At the r2SCAN level, a neutral Ni vacancy (site 5 of 5) in PtPd2Ni5 (Pmm2) (32-atom cell) shows a largest spin moment on one atom of 0.995 μB. According to r2SCAN, tetragonal RhCo5Zr2Ti4 (I4/mmm) has a density of states within about 0.4 eV of the Fermi level of 0.843 states/eV per atom. At the PBEsol level, the (001) surface of Ti3VC3 (Cmcm) (8.6 Å film) shows a work function of 4.13 eV. At the PBEsol level, a (110) slab of tetragonal ordered Mg2.5Zn0.5Ga2 (P4/mmm) (d_slab = 4.7 Å) shows a theoretical band gap of 0.00 eV. At the LDA level, a Bi atom occupying a S lattice site (site 3 of 3) in rhombohedral ordered ZnS0.6Te0.4 (R3m) (1 out of 12) (remark: doubtful: it includes the strain energy of another functional's geometry) shows a substitution energy of 2.95 eV. At the PBEsol level, rhombohedral CrAuTe2 (R-3m) shows a lattice constant a of 3.948 Å, a lattice constant c of 23.88 Å, a density of 7.792 g/cm³, a mean distance to the nearest neighbour of 2.594 Å and a shortest distance between two atoms of 2.565 Å. At the BEEF-vdW level, Na substituting for Ca (20-fold site) in CaNi2Ga (C2/m) (1 in 9) (remark: doubtful: it includes the strain energy of another functional's geometry) shows a substitution energy of 1.01 eV. At the optB86b-vdW level, the (100) surface of Mg3Hf2TiN6 (C2/m) (19.8 Å film) (remark: doubtful: it includes the strain energy of another functional's geometry) shows a surface energy of 1.41 J/m². At the r2SCAN+D4 level, a neutral Hg-on-Li antisite defect in tetragonal HgLi2Br4 (I-42m) (35-atom host supercell) shows a net spin moment of the cell of 1 μB and a largest spin moment on one atom of 0.354 μB. According to r2SCAN, a neutral K-on-Rb antisite in RbKMg2Bi2 (P4mm) (24-atom cell, from the pure elements) has a formation energy of -0.02 eV. According to PBEsol, hexagonal IrSc6TeSe (P-62c) has a volume of 20.4 Å³ per atom. At the SevenNet-0 (machine-learned potential) level, monoclinic ordered BiAl0.25Ga0.75O3 (P2) shows a bulk modulus of 79 GPa. According to HSE06, neutral B at an interstitial site in hexagonal Rh6MnCr (P-6m2) (24-atom host supercell) has a density of states within about 0.4 eV of the Fermi level of 0.762 states/eV per atom, a spin polarisation near the Fermi level of 31.84 %, a net spin moment of the cell of 18.44 μB and a largest spin moment on one atom of 4.258 μB. According to DD-RSH-CAM, a P atom occupying an O lattice site (next to 1 Bi) in orthorhombic BiBa2KO5 (Immm) (1 out of 20) has a theoretical widest gap near the Fermi level of 2.694 eV, a theoretical gap between filled and empty levels of 2.694 eV, a net spin moment of the cell of 1 μB and a largest spin moment on one atom of 0.551 μB. According to r2SCAN, a (010) slab of orthorhombic Mo3TaTi (Fmm2) (d_slab = 9.1 Å) has a mean distance to the nearest neighbour of 2.699 Å, a distance between the film's outermost nuclei of 6.943 Å and a shortest distance between two atoms of 2.674 Å. According to SevenNet-0 (machine-learned potential), monoclinic Ni5PtPdCo2 (Cm) has a formation energy of 0.04 eV per atom. At the PBEsol level, a neutral Pd vacancy (site 2 of 3) in Mg4NbPd5 (P4/mmm) (40-atom cell) shows a density of states within about 0.4 eV of the Fermi level of 0.407 states/eV per atom. At the optPBE-vdW level, a (001) slab of monoclinic dipotassium hexabromoosmate (C2/m) (d_slab = 11.9 Å) shows a magnetic moment of 0.22 μB per atom. At the TPSS level, orthorhombic NiMg2SO3 (Amm2) (remark: doubtful: it includes the strain energy of another functional's geometry) shows a formation energy of -1.73 eV per atom. According to PBEsol, the (11-20) surface of La2AgSi3 (P-6m2) (6.3 Å film) has a density of states within about 0.2 eV of the Fermi level of 0.748 states/eV per atom. According to HSE06, a neutral Zr-on-Na antisite defect in cubic ZrAu3NaTe4 (P-43m) (36-atom host supercell) (remark: doubtful) has a theoretical widest gap near the Fermi level of 0.504 eV, a net spin moment of the cell of 3 μB and a largest spin moment on one atom of 1.000 μB. According to PET-MAD-S 1.6 (machine-learned potential), hexagonal ordered Hf2In0.5Ga0.5N (P-6m2) has a lowest optical phonon at the zone centre (negative if imaginary) of 52.03 cm⁻¹. According to PBEsol, a nanosheet of WSTe has an electron affinity of 3.71 eV. According to PBEsol, orthorhombic ZnAg6Au5 (Immm) has a bulk modulus of 141 GPa. At the PBEsol level, monoclinic BeRbI3 (C2/m) shows an electron effective mass of 0.29 electron masses. At the r2SCAN+rVV10 level, a (110) slab of tetragonal NiRh4Ir4 (I4/mmm) (d_slab = 11.3 Å) shows a surface energy of 3.15 J/m². According to PBEsol, Ga4Al4N7P (Cm) has a theoretical gap between filled and empty levels of 0.000 eV. At the PET-OMat-S (machine-learned potential) level, a (010) slab of monoclinic V2Se3 (P21/m) (d_slab = 9.8 Å) shows a surface energy of 0.53 J/m². At the r2SCAN level, the (11-20) surface of Nb2CP (P63/mmc) (8.2 Å film) shows a mean distance to the nearest neighbour of 2.240 Å, a distance between the film's outermost nuclei of 7.056 Å and a shortest distance between two atoms of 2.112 Å. According to HSE06, a (100) slab of tetragonal Ag2BaGe2 (I4/mmm) (d_slab = 9.1 Å) (remark: doubtful: it includes the strain energy of another functional's geometry) has a surface energy of 0.77 J/m². According to GAM, the (11-20) surface of KPF6 (R-3) (11.0 Å film) has a theoretical band gap of 7.48 eV. At the r2SCAN level, tetragonal NbHf4C2N3 (I4mm) shows a lattice constant a of 3.208 Å and a lattice constant c of 22.79 Å.